Calculated properties

| compound | space group | system | theory | remark | result |
|---|---|---|---|---|---|
| YSn4 | I4/m | - | DFT-r2SCAN | - | ΔE_f -0.27 eV atom⁻¹ |
| (11-22) Sc2Co3Si surface | P63/mmc | - | DFT-r2SCAN | - | work function φ 3.84 eV |
| CaDy2O4 | Fd-3m | - | DFT-HSE06 | 4f levels left out | computed smallest direct gap 5.77 eV |
| Ta3MoGa2C3 | R3m | - | r2SCAN+rVV10, with faces that a learned potential relaxed and DFT didn't | - | E_f (5 nm NP, from slabs relaxed by MLIP, not DFT) -0.284 eV atom⁻¹ |
| (1 -1 0) Y7MoSi8O28 surface | P1 | - | DFT-r2SCAN | - | surface energy 1.22 J/m2 |
| CsLiGa2Te2Se2 | I-4m2 | - | r2SCAN+rVV10 | - | elongation of the Wulff shape 1; ECS flatness 1.08; proportion of the equilibrium particle surface occupied by the dominant facet type 57 %; area-averaged γ of the equilibrium crystal shape (ECS) 0.41 J/m2; E_f of a 5 nm nanoparticle -0.792 eV atom⁻¹; particle sphericity from the Wulff construction 0.93 |
| Pd3Al | Pm-3m | - | DFT-r2SCAN | - | theoretical density 9.91 g/cc; energy relative to competing phases 50 meV/atom; E_coh 4.57 eV atom⁻¹; DOS at the Fermi level 0.74 per eV per atom |
| YPt2Cu7Au3 | Imm2 | (101) surface | DFT-r2SCAN | - | surface energy 1.41 J/m2 |